Simulation summary

| formula | symmetry | system | functional | remark | result |
|---|---|---|---|---|---|
| short-circuited MoSi2(110)/wurtzite AlN(0001)/MoSi2(110) capacitor | - | 8 cation planes thick, tetragonal MoSi2 strained to fit the film, abrupt single-domain model, polarized from bottom to top, with one N vacancy in the outermost layer at the top interface, one per 75 Å², neutral cell | RPBE on r²SCAN+rVV10 geometries | not checked against measurements; an electrode reconstructed | vacancy formation energy (relative to N2 at 0 K, uncorrected) 2.56 eV |
| a-Ga-Zn-O (cation ratio Ga:Zn = 1:2) | - | O atom (bonded to 4 Zn; 2.88 Å from the defect) at an O vacancy with one H 3.9 Å away (charge -1; as H on metal; the missing O was bonded to 4 Zn; the metals nearest to the vacant site are Zn at 1.6 Å, Zn at 1.8 Å, Zn at 1.9 Å, Zn at 2.1 Å and Zn at 2.9 Å) | HSE06 on r²SCAN geometries | such values missed their lab check; a learned potential made the glass; it may ionize in a larger cell; metals trap two of the electrons, and in HSE06 such forms are almost never as stable as charge +1 | quadrupole coupling C_Q of ¹⁷O 2.10 MHz |
| bare GaN(10-10) surface | - | C atom (bonded to O and Co, and to N of the surface) of intact adsorbed CoCp(CO)2, coverage 1.01 × 10¹⁴ cm⁻² | r²SCAN ΔSCF on r²SCAN+rVV10 geometries | not checked against measurements; less sure, as electrons probably drifted into a level that the hole pulls down | core-level C 1s binding-energy shift (relative to C bonded to O and Co in gaseous CoCp(CO)2) -0.90 eV; final-state (screening) part of the C 1s shift (relative to C bonded to O and Co in gaseous CoCp(CO)2) -2.00 eV |
| low quartz (SiO2) | - | Ga_Si-Sn_Si, charge 0, spin 1/2, about C1 symmetry, nucleus: O with 1 Si at 1.59 Å and 1 Ga at 1.75 Å, 2.78 Å from the atom with the most spin | PBEsol on HSE06 geometries | - | isotropic ¹⁷O hyperfine coupling a -1.74 MHz; axial ¹⁷O hyperfine coupling b (A∥ = a + 2b) -13.1 MHz; quadrupole coupling eQVzz/h of ¹⁷O -4.76 MHz; net spin on the atom (in its Voronoi cell) 0.083 electrons |
| the aqueous cleavage of the Ge-O bond of Ge(OH)-OGeOH (a cluster model of GeO) by H2O2 (keeping its O-O bond) | - | 3 further explicit waters, etchant at 1 mol/L, associative path | ωB97M-V/SMD//B3LYP-D4 | this method missed its lab check; the change with temperature is unreliable | Gibbs energy barrier at 80 °C (largest rise from the reactants or any minimum reached first, even off the path) 46.6 kJ/mol; log10 of the Eyring rate per bond in s⁻¹ (80 °C, 1 mol/L of etchant) 6.0 |
| Al7BN8 | Cm, No. 8 | C_B, ordered phase of the alloy | r²SCAN with HSE06 band edges | the host's gap may be too narrow; this method missed its lab check | transition level above valence band (0/-2) 3.93 eV; transition level below conduction band (0/-2) 1.16 eV |
| HCOOH adsorbed on Ru(0001) precovered with 1.9 (MeCp) per nm² | - | 1.59 nm² cell | RPBE//rev-vdW-DF2 | the same calculation in rev-vdW-DF2 missed its lab check on clean surfaces; the clean surface's cell may differ in width | change in adsorption energy from the clean surface (positive if weaker) 0.16 eV |
| 2H-MoS2 | - | O_S-Se_S, 2H polytype, at the measured lattice, charge 0, C1 symmetry, local vibrational mode: the highest of 4 | HSE06 | - | harmonic wavenumber 567 cm-1 |
| RuAl/Hf0.5Zr0.5O2/RuAl capacitor (polar Pca2_1 (001) film, (110) electrodes, short-circuited) | - | 8 cation planes thick, ordered alloy, CsCl-type RuAl strained to fit the film, abrupt single-domain model, polarization counted from cubic fluorite, with 1/2 O removed and 1/2 F added for each outermost cation at its top interface, polarized away from the top interface | TASK on r²SCAN+rVV10 geometries | not checked against measurements | shift of the top interface's electron barrier from the stoichiometric interface's -0.16 eV |
| wurtzite AlN with Be on 12.5% of the cation sites and Ti on 12.5% of the cation sites | - | stress-free, one quasi-random Al36Be6Ti6N48 cell, uniform polarization reversal through the layered hexagonal structure | LDA | not checked against measurements | switching barrier 109.9 meV per formula unit; energy of the reversed state relative to the start, with the dopants left in place -0.5 meV per formula unit; spontaneous polarization (half the charge switched along c) 129.6 μC/cm² |
| the second transition state in the aqueous cleavage of the Si-O bond of Si(CH3)(OH)2-OH (a cluster model of a low-k organosilicate) by OH⁻ | - | 3 further explicit waters, etchant at 1 mol/L, associative path; at this point: Si-O breaks | ωB97M-V/SMD//B3LYP-D4 | - | Si-O Wiberg bond order (bond to the leaving group) 0.20; intrinsic atomic orbital charge on the central Si 1.80 e; intrinsic atomic orbital charge on the leaving O -0.90 e |
| cubic Sc2O3 | Ia-3 | Mg on Sc's site next to N on O's site, in its lowest form at each charge | HSE06 | the supercell may bias an open shell's anisotropy; not checked against measurements | slope of the formation energy with tensile biaxial strain in the (001) plane (charge +2, Fermi level at the valence band top, minimum over orientations) -104 meV/%; slope of the formation energy with tensile biaxial strain in the (001) plane (charge +2, Fermi level at the valence band top, maximum over orientations) -4 meV/%; slope of the formation energy with tensile strain under uniaxial stress along [110] (charge +2, Fermi level at the valence band top, minimum over orientations) -48 meV/%; slope of the formation energy with tensile strain under uniaxial stress along [110] (charge +2, Fermi level at the valence band top, maximum over orientations) 40 meV/% |
| Mo(110) with 3.6 Cl/nm² on the terrace | - | etch step *MoO2Cl + *Cl → MoO2Cl2(g) (the Mo is an adatom, and takes Cl from the terrace), surface unit cell of 1.12 nm² | RPBE//r²SCAN+rVV10 | not checked against measurements | reverse barrier (from the adsorbed products) 0.08 eV |
| Ta substituting for Al at the Σ5 (310)[001] symmetric tilt grain boundary in L1_2-Al3Sc | - | Al substitutional site, 1.9 Å off the boundary plane, 1 solute/1.06 nm² | r2SCAN | not checked against measurements | segregation energy from a substitutional site in bulk Al3Sc (negative if bound) -0.57 eV |
| In–N bond cleavage in In(OH)F(H2O)-NHIn(OH)2(H2O) (a cluster model of InN) by H3PO4 in aqueous solution | - | 3 additional explicit water molecules, 1 M etchant, pathway in which the metal first binds the incoming group | ωB97M-V/C-PCM//B3LYP-D4 | this method missed its lab check; the metal has fewer neighbors than in many solids, so may react far more easily than its film; the metal may hold too few waters; ωB97M-V's barriers on metals are below measured ones; forms with a further bridge, which can be much lower, were left out | Gibbs energy barrier at 25 °C (largest rise from the reactants or any minimum reached first, even off the path) 76.3 kJ/mol; log10 of the Eyring rate per bond in s⁻¹ (25 °C, 1 mol/L of etchant) -0.6 |
| monoclinic HfO2 | - | Ba_Hf-H_i, spin state with total moment 1 μB for defect charge -2 and 0 μB for defect charge -3 | HSE06 | one charge is never the lowest (negative U); the host also self-traps holes; such barriers missed their lab check, and real ones can be far lower | Marcus capture barrier (hole capture at charge -3) 0.09 eV |
| NbN | Fm-3m, No. 225 | under uniaxial compression along [100], all other stress components relaxed | r2SCAN | in r2SCAN the structure is unstable, or nearly so, even before it's strained | distance between the Nb-N neighbours that the load stretches most (at 26.5% compressive strain) 2.648 Å; distance between the Nb-N neighbours that the load stretches most (at 27% compressive strain) 2.696 Å; distance between the Nb-N neighbours that the load stretches most (at 28% compressive strain) 2.731 Å |
| amorphous Ga-Zn oxide (Ga:Zn = 1:5) | - | Zn atom (with a share of the trapped electrons; neighbours O at 2.00, 2.00 and 2.09 Å; nearest metal Zn at 2.43 Å; 2.25 Å from the defect) at interstitial H (charge -1; as a hydroxyl; nearest metals Zn at 2.2 Å, Zn at 2.4 Å, Zn at 2.4 Å, Zn at 2.4 Å and Zn at 2.8 Å) | LAK ΔSCF on r²SCAN geometries | not checked against measurements; a learned potential made the glass; it may ionize in a larger cell; metals trap two of the electrons, and in HSE06 such forms are almost never as stable as charge +1; includes a lasting rearrangement of the glass; without the cell's charged background, about 0.2 eV higher per unit of positive charge | core-level Zn 2p binding-energy shift (relative to its element's mean in the defect-free film) -0.66 eV |
| Ge(100)-(2×1):H,SH (one of each per dimer, SH at the same end of every dimer in a row) | - | band of the Hf-S stretch of S bonded to Ge and Hf (mixed with the Ge-S stretch of S bonded to Ge and Hf; one mode per cell) at the reacting site after the step S-H* + HfCl4 → S-HfCl3* + HCl, 1.3 nm² supercell | rev-vdW-DF2 | the product may have lower forms | harmonic wavenumber 347 cm-1 |
| α-Al2O3 (1-102) surface without adsorbates | - | etch step Cl2(g) → Cl (on 1 Al) + Cl (on 1 O) (Cl2 breaking its Cl-Cl bond), 1.22 nm² supercell | r²SCAN+rVV10 | - | Cl-Cl distance at the transition state (a bond that the reaction breaks) 2.31 Å |
| zinc-blende AlAs | F-43m | Zn on Al's site, in its lowest form at each charge | DD-r²SCAN | not checked against measurements | relaxation volume (charge -1, Fermi level at the valence band top) 0.5 Å³; relaxation volume (charge -1, Fermi level at the conduction band bottom) 3.4 Å³; slope of the formation energy with tensile biaxial strain in the (001) plane (charge -1, Fermi level at the valence band top) -2 meV/%; slope of the formation energy with tensile strain under uniaxial stress along [110] (charge -1, Fermi level at the valence band top) -1 meV/% |
| Cl on O's site in amorphous In-Ga oxide (In:Ga = 2:1) | - | mean over sites | HSE06 (relaxed in HSE06) + transition-state theory with r²SCAN prefactors | a learned potential made the glass; not checked against measurements; a lower hop is often missed; one hop doesn't show how mobile it is | log10 of the lowest-barrier hop's rate per second (charge +1, Cl moves to another place, at 100 °C) -9.4; log10 of the lowest-barrier hop's rate per second (charge +1, Cl moves to another place, at 250 °C) -3.1; log10 of the lowest-barrier hop's rate per second (charge +1, Cl moves to another place, at 400 °C) 0.5 |
| elementary step SiClF2* → SiClF* + F* at the Co/Si-terminated (110) surface of CoSi2 | - | - | optB88-vdW//rev-vdW-DF2 | not checked against measurements | reaction energy (each species adsorbed separately) 0.35 eV |
| w-AlN | - | C_N-Ca_Al, charge +1, spin 1/2, about Cs symmetry, nucleus: Al with 3 N at 1.87 Å and 1 C at 1.97 Å, 3.3 Å from the atom with the most spin | r²SCAN on HSE06 geometries | this charge is never the stable one; the isotropic part lacks core polarization | isotropic ²⁷Al hyperfine coupling a 5.16 MHz; axial ²⁷Al hyperfine coupling b (A∥ = a + 2b) -1.20 MHz |
| m-ZrO2 | - | Si_Zr-Ti_Zr, charge -1, spin 1/2, about C1 symmetry, nucleus: Zr with 7 O at 2.06 to 2.29 Å, 3.34 Å from the atom with the most spin | HSE06 | - | net spin on the atom (in its Voronoi cell) 0.003 electrons; net s spin on the atom (in its PAW sphere) 0.001 electrons; net d spin on the atom (in its PAW sphere) 0.002 electrons |
| RuSi | Pm-3m, No. 221 | one Br atom captured by the Ru monovacancy, Br coordinated by 8 Si and 4 Ru | RPBE on rescaled r²SCAN geometries | not checked against measurements; the small cell strains the interstitial, raising its energy | binding energy of interstitial Br to the vacancy (positive if they attract, without zero-point energy) 4.84 eV; binding energy of interstitial Br to the vacancy (positive if they attract, with zero-point energy from r2SCAN) 4.85 eV |
| gas-phase dissociation PtHMe(cod)⁻ → PtH(cod)⁻ (rearranged) + CH3 | - | cod: 1,5-cyclooctadiene | ωB97M-V//ωB97X-D3(BJ) | not checked against measurements; the ion is at best metastable; a dipole-bound anion wouldn't show in this basis | dissociation energy at 0 K 1.87 eV |
| reaction Rh(EtCp)(CO)2* → Rh(EtCp)(CO)* + CO* on Rh(111) precovered with 10.2 O per nm² | - | 1.57 nm² surface supercell | harmonic transition-state theory on r²SCAN+rVV10//rev-vdW-DF2 | the same calculation in rev-vdW-DF2 missed its lab check on clean surfaces' barriers; the slab's lower magnetic state isn't used; may be too fast, as any rise to the separated fragments isn't counted | log10 of the forward rate constant in s⁻¹ (200 °C) 10.4; log10 of the forward rate constant in s⁻¹ (300 °C) 10.8; log10 of the forward rate constant in s⁻¹ (400 °C) 11.0; log10 of the reaction probability per collision from the gas (300 °C, if the layer doesn't block it) 0.0 |
| β-Si3N4(0001) with 6.0 NH2 and 6.0 NH per nm² | - | band of the antisymmetric Hf-N stretch of NH2 bonded to Hf (mixed with the rock of NH2 bonded to Hf; the lower in wavenumber of 2 such; one mode per cell) at the reacting site after the step N-H* + N-Hf(NH2)3* → (N)2Hf(NH2)2* + NH3 (earlier: HfCl4 binds at N-H and loses Cl as HCl, then NH3 replaces the grafted group's Cl with NH2, releasing HCl (three times)), 1.5 nm² cell | rev-vdW-DF2 | such values missed their lab check in r2SCAN+rVV10; the product may have lower forms | harmonic wavenumber 490 cm-1 |
| short-circuited W(110)/wurtzite Al0.67Sc0.33N(0001)/W(110) capacitor | - | 8 cation planes thick, ordered alloy with zigzag chains of the rarer cation, bcc W strained to fit the film, abrupt single-domain model, with 1 N added for each outermost cation at its top interface | RPBE on r²SCAN+rVV10 geometries | not checked against measurements; an electrode reconstructed; such voltages were far off in lab checks, mostly with the wrong sign | built-in voltage (top electron barrier minus bottom, at zero displacement field) 0.92 V |
| gas-phase ligand exchange MoHCp(CO)3 + AlCl3 → MoCpCl(CO)3 + AlHCl2 | - | - | PBE0-D3(BJ)//ωB97X-D3(BJ) | not checked against measurements | reaction enthalpy at 298 K 114.4 kJ/mol |
| ligand redistribution IrCl3(g) + SiH2I2(g) → IrCl2I(g) + SiH2ClI(g) | - | - | ωB97M-V//ωB97X-D3(BJ) | - | Eckart tunneling factor at the highest transition state (100 °C) 1; Eckart tunneling factor at the highest transition state (200 °C) 1; Eckart tunneling factor at the highest transition state (300 °C) 1; Eckart tunneling factor at the highest transition state (400 °C) 1 |